Within r²SCAN, orthorhombic Ba-Ag-Zn compound Ba₃Ag₂Zn₉ (No. 71) is found to have a Drude plasma frequency of 3.71 eV, an rms band velocity at the Fermi level of 4.58 ×10⁵ m/s, an electrical resistivity times electron MFP of 18.9 ×10⁻¹⁶ Ω m², an ωp,min of 2.94 eV, a maximum plasma energy ħω_p of 4.23 eV and a ρλ along the most favorable axis of 16.3 ×10⁻¹⁶ Ω m².

Within r²SCAN, C10H12F8 (P21/c) is found to have a non-SOC r2SCAN band gap of 7.71 eV.

monoclinic Ra₂Cu(PO₄)₂ (No. 12) was studied in r2SCAN+U, where its minimum phosphorus–oxygen bond distance d_min equals 1.52 Å, its minimum copper–oxygen bond distance d_min equals 1.95 Å and its minimum radium–oxygen bond distance d_min equals 2.71 Å.

monoclinic barium strontium iridium oxide Ba₄SrIr₃O₁₂ (No. 12) was studied in HSE, where its calculated minimum direct band gap equals 1.06 eV.

orthorhombic uranium rhenium boride UReB₄ (No. 65) was studied in r²SCAN, where its volume per atom equals 10.3 Å3/atom.

Within r²SCAN, orthorhombic CuMgGeO₄ (No. 74) is found to have a μ0M of 0.16 T.

orthorhombic MgNiTiO(PO₄)₂ (No. 62) was studied in r2SCAN+U, where its effective density of states in the valence band at 300 K equals 2.8e+20 cm⁻³, its separation of the two highest valence bands in the VBM spin channel equals 0.00 eV and its splitting between the highest spin-up and highest spin-down valence states equals 0.20 eV.

monoclinic sodium zirconium fluoride NaZr₂F₈ (No. 12) was studied in r²SCAN, where its partial DOS of Zr 4d states at EF per eV and Zr atom equals 1.39 and its partial DOS of F 2p states at EF per eV and F atom equals 0.040.

tetragonal rubidium cadmium fluoride Rb₅CdF₈ (No. 82) was studied in r²SCAN, where its μ0M equals 0.046 T and its spin polarization at EF equals -99 %.

cubic cobalt manganese selenide Co₂MnSe₄ (No. 227) was studied in HSE, where its calculated bandgap energy equals 1.29 eV.

NaTl2AsCl6 (R-3) was studied in r2SCAN+rVV10, where its me* (DOS) equals 1.8 m0, its effective density of states for electrons at T = 300 K equals 6.1e+19 cm⁻³, its CB1–CB2 separation equals 0.48 eV, its mh equals 4.1 m0, its mdh* equals 11 m0 and its effective density of states in the valence band at 300 K equals 9.7e+20 cm⁻³.

Within r²SCAN, orthorhombic Ca-Pd-Bi compound CaPd₂Bi (No. 59) is found to have a Vzz(Ca) of -1.75 ×10²¹ V/m², an EFG asymmetry parameter η at the Ca site of 0.46, a magnitude of e²qQ/h at the Ca site of 1.72 MHz, a highest Ca NQR frequency of 0.361 MHz, a Vzz(Pd) of 7.00 ×10²¹ V/m² and an EFG asymmetry parameter η at the Pd site of 0.28.